DFT results

| compound | system | method | remark | common logarithm of the first-order rate constant (s⁻¹) at 200 °C | common logarithm of the first-order rate constant (s⁻¹) at 300 °C | common logarithm of the first-order rate constant (s⁻¹) at 400 °C |
|---|---|---|---|---|---|---|
| O diffusing outward at the Ru(0001) surface | 10.5 O/nm² adlayer (6 per cell), initial state: weakest-bound atom at its most stable site up to 2.15 Å deep, final state: at its most stable surface site, others adsorbed throughout | r2SCAN+rVV10 + harmonic transition-state theory on rescaled rev-vdW-DF2 geometries and vibrations | not checked against measurements | -2.1 | 0.6 | 2.5 |
| outward diffusion of H at the Mo(111) surface | the most weakly bound atom of an adsorbed layer of 15.5 H atoms/nm² (8 per cell), with the others left on the surface, from its most stable site 2.15 to 4.3 Å deep to that up to 2.15 Å deep, no tunneling | BEEF-vdW + harmonic transition-state theory on rescaled rev-vdW-DF2 geometries and vibrations | not checked against measurements; the saddle leads to a state with another adatom moved | 10.8 | 11.2 | 11.6 |